zirconium vanadium carbide ZrVC₂ [P6₃/mmc], (10-10) surface by r2SCAN => vacuum work function 3.34 eV
Hf-Pt-Ga-Sn compound Hf₃Pt₃GaSn₂ [Imm2], (130) surface by r2SCAN => vacuum work function 4.31 eV
actinium ruthenium germanide AcRuGe [P4/nmm], (001) surface by r2SCAN => vacuum work function 2.22 eV
titanium hydride Ti₃H [R-3m], (0001) surface by r2SCAN => vacuum work function 4.31 eV
cobalt aluminum telluride CoAl₂Te₄ [P-3m1], (0001) surface by r2SCAN+rVV10 => vacuum work function 4.08 eV
Na-Th-Pd compound NaThPd₆ [P4/mmm], (201) surface by r2SCAN => vacuum work function 3.79 eV
Ac₂SeS [R-3m], (10-14) surface by r2SCAN => vacuum work function 1.91 eV
Tm2Pt [Pnma], (112) surface by r2SCAN => vacuum work function 3.49 eV